DFT results

When Zr4TiMg5 [P4/mmm] (+2% biaxial strain in the (001) plane) is calculated with PET-OMAD-S (machine-learned potential), the atomic volume is 20.7 Å^3/atom. We ran PET-MAD-S 1.6 (machine-learned potential) on the copper cadmium scandium telluride CuCd2ScTe4 [I-42m] and found that its elastic stiffness c44 is 16.33 GPa, its Poisson's ratio (Hill) is 0.390, its polycrystalline P-wave velocity is 3.296 km/s, its aggregate shear-wave velocity V_S is 1.402 km/s and its elastic Debye temperature θ_D is 147.7 K. When the Ti-Co-Al compound TiCo6Al5 [Cmmm] is calculated with SevenNet-l3i5 (machine-learned potential), the lowest q = 0 optical phonon frequency ν_opt (minus sign if imaginary) is 135.3 cm^-1. We ran PBEsol on B2 BaO and found that its orientationally averaged effective hole mass (harmonic average) is 0.800 mₑ. When the uranium copper phosphide U2Cu4P5 [I4/mmm] is calculated with PET-OMat-S (machine-learned potential), the elastic stiffness c44 is 73.78 GPa, the Poisson's ratio (Hill) is 0.281, the polycrystalline P-wave velocity is 4.924 km/s, the aggregate shear-wave velocity V_S is 2.717 km/s and the elastic Debye temperature θ_D is 360.3 K. We ran SCAN on the potassium gallium bromide KGaBr6 [P1] (remark: doubtful) and found that its orientationally averaged effective hole mass (harmonic average) is 3.654 mₑ. We ran HSE06 on the yttrium nickel zinc oxide Y2NiZnO6 [R-3] and found that its calculated E_g^dir is 2.985 eV and its orientationally averaged effective hole mass (harmonic average) is 1.381 mₑ. When Ta4Ge3P [R-3m] is calculated with PET-MAD-S 1.6 (machine-learned potential), the lowest q = 0 optical phonon frequency ν_opt (minus sign if imaginary) is 49.26 cm^-1.